Simulation summary

compound  case  method  remark  result
otherwise pristine AlN(10$\bar{1}$0) surface  reaction SiH2Cl2(g) + NH2* → NH(SiH2Cl)* + HCl(g) (exchange with a surface group; the two bonds swap partners) at a surface Al atom, with H bonded to a neighboring N, cell area 1.23 nm²  HSE06-D3(BJ)//r²SCAN+rVV10  not checked against measurements; the reference surface relaxed to a lower form; the surface rearranged as it relaxed  adsorption energy before reaction (negative if bound) -3.51 eV; reaction energy (from the separated reactants to the separated products) -0.20 eV
fluorinated α-Al2O3(0001), with 10.2 F per nm²  ligand transfer F* + Zn(CH3)2 → CH3* + ZnF(CH3), which hands CH3 to a top Al atom (originally bonded to 2 O and 2 F), 1.37 nm² cell  r²SCAN+rVV10  not checked against measurements; the starting site has a lower form  adsorption energy before reaction (negative if bound) -0.69 eV; reaction energy (from the separated reactants to the separated products) 0.56 eV; reaction energy (from the separated reactants to the adsorbed products, before desorption) -0.63 eV; desorption energy of the gaseous product 1.20 eV
β-Si$_3$N$_4$(0001) with respective NH$_2$ and NH surface densities of 6.0 and 6.0 nm⁻²  reaction N-Si(SiCl3)(NH2)2* + NH3 → N-Si(NH2)3* + SiHCl3 (co-reactant's ligand exchange; following N-H* + Si2Cl6 → N-Si(SiCl3)Cl2* + HCl and then N-Si(SiCl3)Cl2* + NH3 → N-Si(SiCl3)Cl(NH2)* + HCl and then N-Si(SiCl3)Cl(NH2)* + NH3 → N-Si(SiCl3)(NH2)2* + HCl; the grafted Si is bonded to one NH of the surface; SiCl3 = trichlorosilyl), slab area 1.50 nm² per cell  RPBE//r²SCAN+rVV10  not checked against measurements  adsorption energy before reaction (negative if bound) -0.07 eV; reaction energy (from the separated reactants to the separated products) -0.51 eV; reaction energy (from the separated reactants to the adsorbed products, before desorption) -0.11 eV; desorption energy of the gaseous product -0.40 eV
hydroxylated HfO$_2$ (monoclinic) ($\bar{1}$11), 2.3 terminal + 2.3 bridging OH/nm^2  reaction O-Ta(NMe2)4* + H2O → O-Ta(NMe2)3(OH)* + HNMe2 (co-reactant's ligand exchange; following O-H* + Ta(NMe2)5 → O-Ta(NMe2)4* + HNMe2; the grafted Ta is bonded to one O and one OH of the surface), periodic surface cell, 1.31 nm²  r²SCAN+rVV10  not checked against measurements  adsorption energy before reaction (negative if bound) -1.09 eV; reaction energy (from the separated reactants to the separated products) -1.21 eV; reaction energy (from the separated reactants to the separated products, at the best site found) -1.54 eV; reaction energy (from the separated reactants to the adsorbed products, before desorption) -0.43 eV
Si(111) covered by 1 ML H (one per top Si atom)  etch step Cl2(g) → Cl (on a further Si) + Cl (on a further Si), with the surface's Si-Si and Si-Si parted, and Si-H formed (the first reaction of Cl2 near the Si-Si back bond of (*Si)2SiCl2; once the site has reacted with 1 HCl), 1.15 nm^2 surface supercell  HSE06-D3(BJ)//r²SCAN+rVV10  not checked against measurements  adsorption energy before reaction (negative if bound) -0.27 eV; reaction energy (from the separated reactants to the product) -0.97 eV
bare Ru(0001)  reaction CCTBA → CO* + C11H10Co2O5* (dissociative adsorption), 1.01 nm² cell  r²SCAN+rVV10  not checked against measurements  adsorption energy before reaction (negative if bound) -0.92 eV; reaction energy (from the separated reactants to the product) -3.91 eV; reaction energy (from the separated reactants to the product, at the best site found) -6.70 eV
Ge(110) surface with all other surface sites capped by H  reaction InCl3(g) → InCl2* + Cl* (dissociative adsorption) at two bonded surface atoms (bare Ge and bare Ge), periodic surface cell, 1.36 nm²  rev-vdW-DF2//r²SCAN+rVV10  not checked against measurements  adsorption energy before reaction (negative if bound) -1.07 eV; reaction energy (from the separated reactants to the product) -1.97 eV
(01$\bar{1}$2) surface of α-AlF$_3$ at its hexacoordinate site  ligand transfer F* + Si(CH3)3(NMe2) → NMe2* + SiF(CH3)3, which hands NMe2 to a top Al atom (originally bonded to 6 F), 1.92 nm^2 surface supercell  r²SCAN+rVV10  not checked against measurements  adsorption energy before reaction (negative if bound) -1.56 eV; reaction energy (from the separated reactants to the separated products) 0.21 eV; reaction energy (from the separated reactants to the adsorbed products, before desorption) -1.42 eV; desorption energy of the gaseous product 1.63 eV; reaction energy (from the separated reactants to the separated products, in the surface's lowest form found) 0.00 eV